Calculated properties

adsorbed Al monomer on Co(0001) stretched biaxially by 3% by RPBE => distance to the nearest Co atom (at the easiest hop's saddle) 2.35 Å, height above the clean surface's outermost atom (at the easiest hop's saddle) 1.86 Å, Bader charge (at the easiest hop's saddle) 0.78 e, magnitude of its Hirshfeld spin moment (at the easiest hop's saddle) 0.03 μB